Q: What does r²SCAN give for orthorhombic AlRuFeP [Pmm2] (1:1 superlattice)?
A: The density of states within about 0.4 eV of the Fermi energy is 0.493 states/eV per atom, the spin polarization near the Fermi level is -52.50 % and the largest local magnetic moment (spin contribution) is 2.266 Bohr magnetons.

Q: What does WC give for orthorhombic Ni<sub>3</sub>CoSe<sub>2</sub>S<sub>2</sub> [Cmm2] (1:1 superlattice)?
A: The density of states within about 0.4 eV of the Fermi energy is 0.822 states/eV per atom, the spin polarization near the Fermi level is 8.30 % and the largest local magnetic moment (spin contribution) is 0.938 Bohr magnetons.

Q: What does r²SCAN give for orthorhombic Ir<sub>5</sub>Ti [Cmmm]?
A: The density of states within about 0.4 eV of the Fermi energy is 0.775 states/eV per atom.

Q: What does GGA-PBEsol give for cubic GaAlV<sub>6</sub> [Pm-3] (1:1 superlattice)?
A: The density of states within about 0.4 eV of the Fermi energy is 1.480 states/eV per atom, the spin polarization near the Fermi level is -1.98 % and the largest local magnetic moment (spin contribution) is 0.077 Bohr magnetons.

Q: What does GGA-PBEsol give for ScZrP2 [R-3m]?
A: The density of states within about 0.4 eV of the Fermi energy is 0.358 states/eV per atom.

Task: estimate the vdW-DF-cx result for Sr2Mg4CuAu [C2/m] (superlattice, 2/2 stacking).
Answer: density of states within about 0.4 eV of the Fermi energy 0.570 states/eV per atom

Task: estimate the r²SCAN result for tetragonal PrLaS<sub>2</sub>Cl<sub>2</sub> [P4mm] (1:1 superlattice) (remark: doubtful: the cell isn't fully relaxed).
Answer: density of states within about 0.4 eV of the Fermi energy 0.574 states/eV per atom, spin polarization near the Fermi level 90.25 % and largest local magnetic moment (spin contribution) 1.886 Bohr magnetons

Task: estimate the GGA-PBEsol result for tetragonal YLiMg<sub>2</sub> [P4/mmm] (3:3 superlattice).
Answer: density of states within about 0.4 eV of the Fermi energy 0.750 states/eV per atom